SF<sub>5</sub>CF<sub>2</sub> + F⁺ + 2e⁻ channel in the electron ionization of gas-phase CF<sub>3</sub>SF<sub>5</sub>, parent molecule: trifluoromethylsulfur pentafluoride by B2GP-PLYP-D3(BJ)//ωB97X-D3(BJ) (remark: not checked against measurements) => minimum energy thermochemically required for the reaction at 0 K 22.49 eV
H⁻ production by DEA to gas-phase CH<sub>2</sub>FCHF with CH<sub>2</sub>FCF as the neutral fragment, parent molecule: 1,2-difluoroethyl radical by B2GP-PLYP-D3(BJ)//ωB97X-D3(BJ) (remark: not checked against measurements) => minimum energy thermochemically required for the reaction at 0 K 3.37 eV
single-layer SnS<sub>2</sub> stacked on polar single-layer CuInP<sub>2</sub>Se<sub>6</sub>, √3×√3 supercell stacked on 1×1 with a 30° rotation, lattice mismatch taken up by the polar layer, whose dipole points away from the SnS<sub>2</sub> on its side without Cu by rev-vdW-DF2 with spin-orbit coupling (remark: not checked against measurements) => valence band maximum relative to the vacuum above (at Γ in the supercell's folded zone) -5.937 eV, fraction of the VBM state localized on layer 1 from the bottom 100 %, fraction of the VBM state localized on layer 2 from the bottom 0.00 %, conduction band minimum relative to the vacuum above (at M in the supercell's folded zone) -5.405 eV, layer 1 character of the conduction-band minimum (bottom layer = 1) 9 %, layer 2 character of the conduction-band minimum (bottom layer = 1) 91 %
monoclinic hafnium(IV) oxide, C in an interstitial position (C<sub>i</sub>), net spin moment: 0 μB for charge +4, 1 μB for charge +3, metastable defect configuration for charge +3 by HSE06 (remark: one charge is never the lowest (negative U); the host also self-traps holes; from an extrapolated curve; such barriers missed their lab check, and real ones can be far lower) => Marcus hole-capture barrier, q = +3 2.48 eV
the gas-phase dissociative ionization e⁻ + GaCl2(OCH2CF3) → GaCl2⁺ + OCH2CF3 + 2 e⁻ by PBE0-D3(BJ)//ωB97X-D3(BJ) (remark: not checked against measurements) => minimum energy thermochemically required for the reaction at 0 K 11.72 eV
4H-carborundum in P6<sub>3</sub>mc, no. 186, C–C defect pair (C<sub>i</sub>–C<sub>i</sub>), 4H polytype, charge +2, Cs symmetry, local vibrational mode: the 3rd highest of 4 by PBEsol at r2SCAN's lattice => harmonic vibrational frequency 1099 1/cm
SiO<sub>2</sub> on Si<sub>0.75</sub>Ge<sub>0.25</sub>(001) with the in-plane lattice parameter of the Si<sub>0.75</sub>Ge<sub>0.25</sub> fixed to that of Si, Si dangling bond (backed by two Si and one Ge, a centre of the Pb family) near the interface, 0.9 Å into the Si0.75Ge0.25 from interface 1, total charge 0, reaction: Si-H + HCl → Si-Cl + H2 by HISS (remark: one path at one site in one model; not checked against measurements) => initial state (IS) energy with the noninteracting neutral passivated defect and HCl gas molecule as the reference 0.69 eV, saddle-point energy measured from the neutral passivated site and a gas-phase HCl molecule at infinite separation 1.77 eV, energy of the final configuration relative to an isolated uncharged passivated centre and one HCl molecule in vacuum -0.09 eV, asymptotic reaction energy (separated reactants to separated products) -0.40 eV
Mo(110) with half a monolayer of O adsorbed at three-fold hollows in a (2×1) pattern, I atom (bonded to Hf, and to Mo of the surface) of intact adsorbed HfI4, adsorbed at an areal density of 0.89/nm² by RPBE ΔSCF on r2SCAN+rVV10 geometries (remark: not checked against measurements) => BE(I 3d5/2) + Φ(adsorbate-free surface) − BE(I 3d5/2, I bonded to Hf in HfI<sub>4</sub> gas) -1.61 eV
bare rutile-phase TiO<sub>2</sub>(110) slab, etch step SOCl2(g) → Cl (on 1 Ti) + SOCl (on 1 O and 1 Ti) (SOCl2 breaking its S-Cl bond), 1.15 nm² surface cell by ωB97M-V//r2SCAN+rVV10 (remark: not checked against measurements; sensitive to the slab's thickness) => forward activation barrier starting from the adsorbed reactant 0.50 eV, TS energy relative to separated reactants -0.60 eV, activation energy of the reverse reaction 1.74 eV, effective activation energy E<sub>a</sub>,eff (largest uphill climb from any state to a later one) 0.50 eV
amorphous SiO<sub>2</sub> with 4.1×10¹⁴ OH/cm², tricarbonyl(cycloheptatriene)molybdenum adsorbed on a full inhibitor layer of (dimethylamino)trimethylsilane (bound by SiMe3(NMe2) + H* → SiC3H9* + C2H7N; 2.8 per nm²), less one molecule per cell,, 1.45 nm² supercell by transition-state theory on rev-vdW-DF2//r2SCAN+rVV10 (remark: not checked against measurements; one patch of a glass that a learned potential made; the slab has a lower form; with estimated vibrations) => Arrhenius activation energy E<sub>a</sub>,des for desorption of the intact molecule, T = 250 °C 0.58 eV, decadic logarithm of the molecular desorption rate constant in s⁻¹ at 150 °C 11.0, decadic logarithm of the molecular desorption rate constant in s⁻¹ at 250 °C 12.4
amorphous SiBCN containing 8 atomic percent hydrogen (modeled as Si<sub>28</sub>B<sub>24</sub>N<sub>54</sub>C<sub>8</sub>H<sub>10</sub>), one triplet O2 molecule, lowest-energy interstitial site of one cell, centre 2.52 Å from the nearest pristine host atom, shortest contact with the host O···H 2.30 Å by r2SCAN on r2SCAN+rVV10 geometries (remark: not checked against measurements; the glass is a bond-switching model; the search can miss sites where the gas takes an electron or reacts) => incorporation energy relative to the isolated gas species (negative if bound) -0.01 eV
dissociation of adsorbed Ir(CH<sub>2</sub>CHCHCH<sub>2</sub>) into adsorbed Ir(CH<sub>2</sub>CHCCH<sub>2</sub>) and H on Ir(111) by RPBE//rev-vdW-DF2 => activation barrier relative to the adsorbed reactant 1.35 eV
monoclinic ZrO2 in P21/c, Ge on Zr's site next to a vacancy of O, in its lowest form at each charge by HSE06 (remark: not checked against measurements) => ΔV<sub>rel</sub> (q = -1, E<sub>F</sub> = E<sub>V</sub>) 3.3 Å^3, defect relaxation volume in charge state -1 at E<sub>F</sub> = E<sub>CBM</sub> 3.9 Å^3
In-Zn-O in the amorphous phase (In:Zn at. ratio 1:1), Zn atom (bonded to 4 O; to 5 O without the defect; 3.81 Å from the defect) at an O vacancy holding one H (charge +1; as H on metal; the missing O was bonded to 1 In and 3 Zn; nearest metals Zn at 1.7 Å, In at 2.2 Å, Zn at 2.4 Å, Zn at 2.5 Å and In at 3.3 Å) by r2SCAN (remark: not checked against measurements; a learned potential made the glass; without the cell's charged background, about 0.2 eV higher per unit of positive charge; with the core hole its sign may differ) => initial-state Zn 1s core-level binding energy shift relative to the Zn average in the defect-free film -0.05 eV, Zn 1s binding energy shift without final-state effects, relative to the same atom in the absence of the defect 0.22 eV
magnesium iridium zinc boride Mg₂Ir₅ZnB₂ in #127, r2SCAN lattice parameters and atomic positions by r2SCAN + Boltzmann transport with a constant mean free path (remark: not checked against measurements) => orbital magnetoresistance with the field perpendicular to the current (three-axis average, field × mean free path = 100 T nm) 5.4 %, orbital magnetoresistance with the field perpendicular to the current (three-axis average, field × mean free path = 1000 T nm) 130 %, relative resistivity change from orbital motion in a longitudinal magnetic field, averaged over three axes at Bℓ = 100 T nm 4.4 %, relative resistivity change from orbital motion in a longitudinal magnetic field, averaged over three axes at Bℓ = 1000 T nm 75 %
gas-phase ion-pair formation e⁻ + Sn(CH2SiMe3)Cl3 → Sn(CH2SiMe3)Cl2⁺ + Cl⁻ + e⁻ by r2SCAN-D4//ωB97X-D3(BJ) (remark: not checked against measurements) => minimum energy thermochemically required for the reaction at 0 K 7.48 eV